According to PBEsol, Sn2CGe (space group R3m, no. 160) has a DOS within ~0.2 eV of E_F of 0.188 states/eV per atom and a ⟨v_F⟩ of 4.544 10⁵ m/s. At the LDA level, a nanosheet of CrAsBr (space group P3m1, no. 156) (4 layers thick) (remark: doubtful) shows a DOS within ~0.2 eV of E_F of 0.242 states/eV per atom and a spin polarisation of the electronic states near the Fermi level of 53.60 %. According to r2SCAN+SOC, the NbWCN(010) surface (space group Cm, no. 8) (8.7 Å thick film) has a DOS within ~0.2 eV of E_F of 0.476 states/eV per atom. At the LDA level, a (110) film of NiAl (about 14 Å thick, with Mg for the outermost Al) shows a DOS within ~0.2 eV of E_F of 0.448 states/eV per atom.